r2SCAN predicts that CaAs2 (010) (P2_1/m) (7.5 Å film) has a mean NN distance of 2.573 Å, a film thickness (nucleus to nucleus) of 5.819 Å and a closest atom–atom distance of 2.329 Å.
r2SCAN predicts that RhSc3 (010) (Pnma) (4.2 Å film) has a mean NN distance of 2.531 Å, a film thickness (nucleus to nucleus) of 3.140 Å and a closest atom–atom distance of 2.480 Å.
PBEsol gives AgBaSbSe3 (010) (P2_1/m) (4.2 Å film) a mean NN distance of 2.658 Å, a film thickness (nucleus to nucleus) of 2.692 Å and a closest atom–atom distance of 2.549 Å.
r2SCAN gives Cu5Pd4 (110) (I4/mmm) (22.6 Å film) a mean NN distance of 2.596 Å, a film thickness (nucleus to nucleus) of 21.06 Å and a closest atom–atom distance of 2.570 Å.
r2SCAN gives the (100) surface of MoIrAl (Imma) (13.7 Å film) a mean NN distance of 2.523 Å, a film thickness (nucleus to nucleus) of 12.15 Å and a closest atom–atom distance of 2.454 Å.
r2SCAN gives W3Te4 (10-11) (R-3) (14.1 Å film) a mean NN distance of 2.706 Å, a film thickness (nucleus to nucleus) of 12.66 Å and a closest atom–atom distance of 2.647 Å.
r2SCAN gives Zn2CaSi2 (100) (I4/mmm) (6.3 Å film) a mean NN distance of 2.550 Å, a film thickness (nucleus to nucleus) of 4.408 Å and a closest atom–atom distance of 2.348 Å.
r2SCAN gives the (100) surface of Hf2ZrO (Pnna) (8.3 Å film) a mean NN distance of 2.227 Å, a film thickness (nucleus to nucleus) of 7.046 Å and a closest atom–atom distance of 2.165 Å.
PBEsol predicts that PdCo3Ti4 (11-20) (R-3m) (10.6 Å film) has a mean NN distance of 2.448 Å, a film thickness (nucleus to nucleus) of 8.581 Å and a closest atom–atom distance of 2.299 Å.
r2SCAN predicts that GaLaSe2 (001) (Cmcm) (8.4 Å film) has a mean NN distance of 2.696 Å, a film thickness (nucleus to nucleus) of 6.829 Å and a closest atom–atom distance of 2.485 Å.
PBEsol gives a slab cut parallel to the (10-10) plane of Rh3MgCa2 (about 10 Å thick (on the ordered crystal's own axes), with La for the outermost Ca) a mean NN distance of 2.731 Å, a vertical distance between the top and bottom atoms of 8.111 Å and a shortest interatomic distance between a substituted site and the remainder of the film of 2.903 Å.
r2SCAN gives HfPo (10-10) (P6_3/mmc) (9.6 Å film) a mean NN distance of 2.905 Å, a film thickness (nucleus to nucleus) of 8.353 Å and a closest atom–atom distance of 2.842 Å.
PBEsol gives a (11-20) film of V3PO7 (about 8 Å thick (on the ordered crystal's own axes), with Mn for the outermost V) a mean NN distance of 1.706 Å, a vertical distance between the top and bottom atoms of 6.829 Å and a shortest interatomic distance between a substituted site and the remainder of the film of 1.990 Å.
r2SCAN gives Mo6V (10-11) (R-3m) (3.7 Å film) a mean NN distance of 2.419 Å, a film thickness (nucleus to nucleus) of 2.622 Å and a closest atom–atom distance of 2.288 Å.
r2SCAN predicts that the (001) surface of Zr2MoGe6 (C222) (6.9 Å film) has a mean NN distance of 2.691 Å, a film thickness (nucleus to nucleus) of 4.588 Å and a closest atom–atom distance of 2.662 Å.
r2SCAN predicts that the (110) surface of Zr2TiAu (P4/mmm) (4.4 Å film) has a mean NN distance of 2.793 Å, a film thickness (nucleus to nucleus) of 2.236 Å and a closest atom–atom distance of 2.730 Å.
r2SCAN predicts that MoNbN (11-20) (P3m1) (4.6 Å film) has a mean NN distance of 2.044 Å, a film thickness (nucleus to nucleus) of 3.183 Å and a closest atom–atom distance of 1.998 Å.
PBEsol predicts that a (001) film of MgRhZn (about 14 Å thick (on the ordered crystal's own axes), with Ag for the outermost Mg) has a mean NN distance of 2.571 Å, a vertical distance between the top and bottom atoms of 10.99 Å and a shortest interatomic distance between a substituted site and the remainder of the film of 2.677 Å.
PBEsol predicts that Ni2HoGe2 (100) (I4/mmm) (4.0 Å film) (remark: not the ground state) has a mean NN distance of 2.378 Å, a film thickness (nucleus to nucleus) of 2.627 Å and a closest atom–atom distance of 2.299 Å.
r2SCAN predicts that IrV8 (100) (I4/mmm) (4.4 Å film) has a mean NN distance of 2.443 Å, a film thickness (nucleus to nucleus) of 2.725 Å and a closest atom–atom distance of 2.400 Å.
r2SCAN gives the (10-10) surface of Mn6Ge2P (P-62m) (21.9 Å film) a mean NN distance of 2.412 Å, a film thickness (nucleus to nucleus) of 20.66 Å and a closest atom–atom distance of 2.294 Å.
r2SCAN gives AlPdTi (10-10) (P6_3/mmc) (3.8 Å film) a mean NN distance of 2.560 Å, a film thickness (nucleus to nucleus) of 2.598 Å and a closest atom–atom distance of 2.512 Å.
r2SCAN predicts that Al5Ni2RhRu2 (110) (P4mm) (4.2 Å film) has a mean NN distance of 2.477 Å, a film thickness (nucleus to nucleus) of 2.255 Å and a closest atom–atom distance of 2.426 Å.
HSE06+D3 gives a sheet of La2PbI2 (R-3m) (1 layer) a mean NN distance of 3.266 Å, a vertical distance between the top and bottom atoms of 7.509 Å and an a of 4.647 Å.
r2SCAN predicts that ordered ScPtGa1.5Al0.5 (010) (Cm) (10.5 Å film) has a mean NN distance of 2.587 Å, a film thickness (nucleus to nucleus) of 8.685 Å and a closest atom–atom distance of 2.489 Å.
PBEsol predicts that the (11-20) surface of MnFeNi2 (R3m) (6.1 Å film) (remark: doubtful) has a mean NN distance of 2.377 Å, a film thickness (nucleus to nucleus) of 5.058 Å and a closest atom–atom distance of 2.361 Å.
r2SCAN gives La4AsTe3 (10-10) (R-3m) (5.1 Å film) a mean NN distance of 3.124 Å, a film thickness (nucleus to nucleus) of 4.085 Å and a closest atom–atom distance of 2.940 Å.
PBEsol gives the (001) surface of NaSO2 (P2/c) (8.6 Å film) a mean NN distance of 1.719 Å, a film thickness (nucleus to nucleus) of 7.363 Å and a closest atom–atom distance of 1.517 Å.
r2SCAN predicts that Bi2Ca3Sb (10-10) (P6_3/mcm) (21.5 Å film) has a mean NN distance of 3.223 Å, a film thickness (nucleus to nucleus) of 20.20 Å and a closest atom–atom distance of 3.080 Å.
r2SCAN predicts that Zn2Ni3Hf (10-10) (P-3m1) (7.2 Å film) has a mean NN distance of 2.443 Å, a film thickness (nucleus to nucleus) of 5.761 Å and a closest atom–atom distance of 2.374 Å.
PBEsol predicts that a (11-20) film of CuFeSb (about 8 Å thick, with Pd for the outermost Cu) has a mean NN distance of 2.479 Å, a vertical distance between the top and bottom atoms of 6.476 Å and a shortest interatomic distance between a substituted site and the remainder of the film of 2.570 Å.
r2SCAN predicts that Al3Cu7 (100) (C2/m) (6.4 Å film) has a mean NN distance of 2.496 Å, a film thickness (nucleus to nucleus) of 5.011 Å and a closest atom–atom distance of 2.438 Å.